Computed values

r²SCAN ΔSCF on r²SCAN+rVV10 geometries run on chlorinated rutile TiO2(110), with 2.6 terminal Cl and 2.6 bridging Cl per nm², surface Ti atom (bonded to 4 O and Cl, and to F of the adsorbate; 2.6 Å below the adsorbate-free surface's top heavy atom) beside reacted F2 (split into 2 × F (on Ti)), coverage 0.87 per nm² (remark: its lab check passed, but had no case like this; its calibration, in a metal, may not carry over; other products may be lower; less sure, as electrons probably drifted into a level that the hole pulls down; less sure for a transition metal in a compound) finished: Ti 2p3/2 core-level binding energy (CLBE, from the surface's pre-adsorption vacuum level, aligned to one measured peak) = 464.35 eV